{"formula": "model SiOCH: methylated a-SiO2, 2.8 Si-CH3 nm⁻², 1.4 OH nm⁻²", "case": "reaction [C5H15N2Si]* + Ru(tmm)(CO)3 → [C5H15N2Si]Ru(tmm)(CO)2* + CO (Ru(tmm)(CO)3 = tricarbonyl(trimethylenemethane)ruthenium) at a full inhibitor layer of tris(dimethylamino)(methyl)silane (bound by SiMe(NMe2)3 + H* → SiC5H15N2* + C2H7N; 0.7 per nm²), A = 1.45 nm², P = 10 Pa", "xc": "transition-state theory on r²SCAN+rVV10", "remark": "not checked against measurements; an unconfirmed saddle; one patch of a glass that a learned potential made; the slab may have a lower form; with estimated vibrations", "log10 of the prefactor of the reaction from the adsorbed state in s⁻¹ (250 °C)": 13.1, "log10 of the rate constant of the reaction from the adsorbed state in s⁻¹ (250 °C)": -6.1}
{"formula": "BP", "sg": "F-43m", "case": "slip by 1/2[1-10] on (111), in the shuffle set", "xc": "r²SCAN", "remark": "not checked against measurements", "unstable stacking fault energy (relaxed only along the normal) [mJ/m²]": 3733, "fraction of the slip at the energy's maximum (relaxed only along the normal)": 0.5, "greatest restoring stress (relaxed only along the normal) [GPa]": 40.48}
{"formula": "the second intermediate in the aqueous cleavage of the Ge-Sn bond of GeF3-SnH3 (a cluster model of GeSn) by OH⁻", "case": "3 further explicit waters, etchant at 1 mol/L, associative path; at this point: with the bond broken and a new group on the center", "xc": "B3LYP-D4/C-PCM", "Ge-Sn distance (bond to the leaving group) [Å]": 4.769}
{"formula": "AlN(0001) slab in which three of every four top aluminum atoms carry NH2 and the fourth carries NH3", "case": "reaction Ru(dmbd)(CO)3 → Ru(dmbd)(CO)2* + CO (Ru(dmbd)(CO)3 = tricarbonyl(2,3-dimethylbutadiene)ruthenium), 1.00 nm² surface unit cell", "xc": "r²SCAN+rVV10", "remark": "this method missed its lab check on barriers; a lower path may exist; the polar slab has an unscreened field; the saddle may be that of another motion", "activation barrier (from the adsorbed state) [eV]": 1.90, "transition-state energy (relative to the separated reactants) [eV]": 1.22}